{"compound": "C32H30O8S2", "space_group": "P-1, #2", "system": "under an applied pressure of 1 GPa", "method": "PBEsol+D3(BJ)", "calculated direct gap Eg,dir [eV]": 0.705}